First-principles data

Pb2(OH)Cl3·4H2O (P1), no spin
functional: r2SCAN+rVV10
calculated band gap: 3.6 eV

tantalum tetrachloride (No. 71)
functional: PBE
magnetic moment: 0.0 μB per atom

manganese(II) oxide (No. 119)
functional: HSE06
largest atomic moment: 4.00 μB
magnetisation: 0.00 T
lead of parallel spins over the best other order: -207 meV per magnetic atom
expt.: MnO (Fm-3m): ordered moment = 5 μB (for Mn, neutron diffraction)

EuRhAlH (No. 129)
functional: r2SCAN
density: 6.95 g/cm³
energy above competing phases: 183 meV/atom
cohesive energy: 4.04 eV/atom
states at Fermi level: 0.80 per eV per atom